First-principles data

With HISS + one-dimensional multiphonon theory with HSE06 coupling, we obtain for the point defect Mo_i in 4H-SiC (net magnetization 1 μB (q = +1), 0 μB (q = 0)) (remark: other routes probably dominate; depends on where the coupling is taken; such values missed their lab check badly, and real capture can be far faster) a direct NMP electron capture cross section, 300 K, charge state +1 of 9.8e-21 cm².
With r²SCAN-D4//ωB97X-D3(BJ), we obtain for the gas-phase dissociative electron attachment e⁻ + GeMe3(NC4H8) → GeMe2(NC4H8)⁻ + CH3 (ligand: pyrrolidino) (remark: not checked against measurements) a 0 K thermochemical threshold energy of 1.72 eV.
Calculations on an N atom (in NH2; bonded to 2 H, and to 2 Ru of the surface; one of 2 alike) of the adsorbed product of the step N2H4 → NH2* + NH2* (N2H4 dissociates at its N-N bond) on bare (0001)-oriented ruthenium surface (surface coverage 0.99 nm⁻²) with r²SCAN ΔSCF on r²SCAN+rVV10 geometries (remark: the product may have lower forms) yield a N 1s BE (vs. EF, one-point calibration to experiment) of 398.00 eV.
With r²SCAN with HSE06 band edges, we obtain for the point defect Pd_Zr in ZrO2 (P4_2/nmc, No. 137) (remark: less sure for a partly filled d or f shell; the host's gap may be too narrow) a (3+/2+) thermodynamic transition level above the valence band edge of 0.76 eV, a (3+/2+) thermodynamic transition level below the conduction band edge of 4.95 eV, a (2+/0) thermodynamic transition level above the valence band edge of 1.66 eV, a (2+/0) thermodynamic transition level below the conduction band edge of 4.05 eV, a (0/2-) thermodynamic transition level above the valence band edge of 2.76 eV and a (0/2-) thermodynamic transition level below the conduction band edge of 2.95 eV.
With r²SCAN-D4/SMD//B3LYP-D4 with no outer waters, we obtain for the aqueous conversion of [Mn(NH3)2(OH)(H2O)2]⁺ (trigonal bipyramidal, sextet) to [Mn(NH3)2(OH)(H2O)]⁺ (tetrahedral, sextet) (reaction balanced with liquid water) (remark: not checked against measurements) a ΔG° at 25 °C of -3.1 kJ mol⁻¹.
Calculations on gallium-doped tetragonal ZrO2 (space group P42/nmc) with Ga on 6.25% of its cation sites and compensating vacancies on 1.56% of its O sites (epitaxial constraint: polar phase (111), biaxial strain -2%, orientation of lowest energy for this phase, 1 SQS, Zr30Ga2O63) with DFT-LDA (remark: not checked against measurements) yield a pseudocubic short-axis length of 5.006 Å, a bpc (apc ≤ bpc ≤ cpc) of 5.015 Å and a longest edge of the pseudocubic cell of 5.120 Å.
With PBEsol on r²SCAN+rVV10 geometries, we obtain for the W/o-Hf0.5Zr0.5O2/W stack in short circuit ((001)-oriented Pca2_1 film, (110)-oriented metal) (8 cation planes thick, ordered alloy, bcc W strained to fit the film, abrupt single-domain model, polarization counted from cubic fluorite, with 1/2 O removed and 1/2 N added for each outermost cation at its top interface, polarized toward the top interface) (remark: not checked against measurements) a through-thickness electric field in the film (positive along P, negative against it) of -1.5 MV/cm.
With r²SCAN on r²SCAN+rVV10 geometries, we obtain for one H2 molecule in low-k organosilicate glass (SiCOH) with a 2:3 CH3:Si ratio (Si27C18O45H54 supercell) (remark: not checked against measurements; the glass is a bond-switching model; in some cells the top is approximate, as no saddle converged) a permeation energy barrier ΔE_perm (top of the easiest pathway through the glass, with the free gas as zero), median value for 5 cells of 0.14 eV and an energy barrier for diffusion along the easiest path through the glass (highest point minus lowest-energy site, median of 5 supercells) of 0.16 eV.
With r²SCAN+rVV10 with PBEsol's Born charges and ε∞, we obtain for perovskite-type SrHfO3 co-doped on the Hf sublattice with 1 Sc and 1 Ta per 8 formula units (lowest arrangement found, stress-free, space group P-1, pseudocubic axes a ≤ b ≤ c, single domain at 0 K and fixed strain) (remark: not checked against measurements) a relative permittivity εr in the b direction from the D–E chord between ±1 MV/cm of 30.8, a P_ind along b at 1 MV/cm of 2.64 μC/cm² and an ESD at 1 MV/cm along b of 1.32 J/cm³.
With LDA on rescaled PBEsol geometries, we obtain for the (3 -1 1)-oriented surface of RuAl (Pm-3m, No. 221) (unreconstructed, vicinal to Al-ended (100), third lowest-energy edge termination in PBEsol at midway chemical potentials, whose least coordinated atom is Al with 7 neighbours, with 1 fewer Al atom per period than the crystal and its terraces would have) (remark: not checked against measurements) a workfunction of 4.48 eV.
With PBE0-D3(BJ)//ωB97X-D3(BJ), we obtain for the ionizing electron–InCl3(CO) collision in the gas phase that yields the InCl3 cation, a neutral CO fragment and 2 free electrons (remark: not checked against measurements) a 0 K thermochemical threshold energy of 11.18 eV.
With r²SCAN ΔSCF on r²SCAN+rVV10 geometries, we obtain for a C atom (in C3H9Si; bonded to 3 H and Si, and to Mo of the surface; one of 2 alike) of the adsorbed product of the step SiHMe3 → SiMe3* + H* on bare (110)-oriented molybdenum surface (surface coverage 0.89 nm⁻²) (remark: its lab check passed, but had no case like this; the product may have lower forms) a C 1s BE (vs. EF, one-point calibration to experiment) of 283.92 eV.
With r²SCAN-D4//ωB97X-D3(BJ), we obtain for the gas-phase dissociative electron attachment e⁻ + Nb(O)H2 → NbH2 + O⁻ (remark: not checked against measurements) a 0 K thermochemical threshold energy of 6.34 eV.
Calculations on an O atom (bonded to 2 In, 1 Ga and 1 Zn; 3.01 Å from the defect) at an O vacancy (charge 0; the missing O was bonded to 3 In; nearest metals In at 1.7 Å, In at 1.8 Å, In at 2.1 Å, Zn at 3.1 Å and In at 3.2 Å) in InGaZnO4 with an amorphous structure with r2SCAN meta-GGA (remark: not checked against measurements; a learned potential made the glass; with the core hole its sign may differ) yield an O 1s XPS binding energy shift (initial-state approximation) referenced to the mean of all O sites in the defect-free film of -0.14 eV and an initial-state O 1s core-level shift (CLS) from the same atom's binding energy in the pristine structure of 0.17 eV.
Calculations on a Zn atom (neighbours O at 1.96, 2.03, 2.21 and 2.27 Å; H at 1.63 Å; nearest metal Ga at 3.06 Å; 1.63 Å from the defect) at interstitial H (charge -1; as H on metal; nearest metals Zn at 1.6 Å, Zn at 1.7 Å, Ga at 2.3 Å, Zn at 2.8 Å and In at 3.1 Å) in amorphous In-Ga-Zn oxide (In:Ga:Zn = 1:3:6) with r²SCAN ΔSCF (remark: not checked against measurements; a learned potential made the glass; usually not the lowest form at this charge; without the cell's charged background, about 0.2 eV higher per unit of positive charge) yield a Zn 2p BE shift vs. mean Zn BE of the defect-free film of -0.01 eV.
With r2SCAN meta-GGA, we obtain for a Si dangling bond (backed by three Si, a centre of the Pb family) near the interface of Si(001)/SiO2 interface, model 2 (depth in Si = 1.1 Å, relative to interface 1) (remark: one site in one model; shallow levels aren't counted) a stable charge state q for EF = EV (Si) of 0.00 e and a stable charge q with the Fermi energy at the bottom of the Si conduction band of -1 e.